Computed values

CaCuSn2 in No. 63 was studied in r2SCAN meta-GGA, where its states at Fermi level with spin-orbit coupling equals 0.27 per eV per atom.